First-principles data

- monoclinic Co2Ni2Pt5Ru (space group P2/m, #10): DFT (PBEsol) longitudinal sound speed in the polycrystalline material 5.081 km s⁻¹, shear sound speed (polycrystalline) 2.729 km s⁻¹, elastic-constant Debye temperature T_D 384.1 K
- rhombohedral Al7AsP2Sb4 (space group R3m, #160): hybrid DFT (HSE06) calculated smallest direct gap 1.006 eV
- rhombohedral AuNi2Sn4 (space group R-3m, #166), (11-20) biaxial strain, ε = +1.2%: DFT (r2SCAN) c-axis length 26.93 angstrom, crystallographic density D_x 9.359 g cm⁻³, average nearest-neighbor distance 2.646 angstrom, d_min(Au–first shell) 2.679 angstrom, longest Au bond length in the first coordination shell 2.886 angstrom, strain perpendicular to the (11-20) plane -1.041 %
- Ag3CuS2 (space group I41/a), -0.8% biaxial strain in the (001) plane: DFT (PBEsol) (remark: doubtful: the result may have an error that comes from the set-up or the analysis) conduction-band effective mass 0.98 m_0
- monoclinic Al3As2InN2 (space group Cm, #8): DFT (PBEsol) DOS near E_F (about ±0.2 eV) 0.076 states/eV per atom
- orthorhombic O8Sn3Ti (space group Immm, #71), +2% biaxial strain in (001), no Poisson relaxation: DFT (r2SCAN) (remark: doubtful) conduction-band effective mass 0.43 m_0
- tetragonal Al4FeMn3 (space group P4/mmm, #123): PET-OMat-S (machine-learned potential) (remark: doubtful: it relaxed to a cell whose proportions differ from the given one's by over 8%) mean atomic volume 13 Å³/atom
- rhombohedral Ni3PdPtZr (space group R3m, #160): BEEF-vdW DOS near E_F (about ±0.4 eV) 1.046 states/eV per atom
- monoclinic CdGeRb4SnZn (space group Cm, #8): MACE-MPA-0 (machine-learned potential) incompressibility 11 GPa
- Sc2SbSe (space group R-3m): DFT (r2SCAN) elastic-constant Debye temperature T_D 347.8 K
- rhombohedral MoSTe (space group R-3m, #166): rev-vdW-DF2 ΔE_f -0.4 eV atom⁻¹
- MnAl (space group Pm-3m), -0.5% biaxial strain in the (110) plane: DFT (r2SCAN) mean atomic volume 14 Å³/atom
- tetragonal CrRh12Zn3 (space group P4/mmm, #123): DFT (PBEsol) incompressibility 249 GPa
- tetragonal Cd4SSe2Te (space group P-4m2, #115): PBE0-1/3 calculated smallest direct gap 2.598 eV
- monoclinic Co2Ga3Mg2 (space group C2/m, #12), +2% biaxial strain in (001), no Poisson relaxation: DFT (PBEsol) DOS near E_F (about ±0.2 eV) 0.600 states/eV per atom, strain-induced change in total energy 6.694 meV per atom, average in-plane normal stress (+ tensile, − compressive) 3.445 GPa
- triclinic O11Sb4Ta2 (space group P-1, #2), (001) biaxial strain, ε = +1.5%: DFT (r2SCAN) (remark: doubtful) conduction-band effective mass 0.99 m_0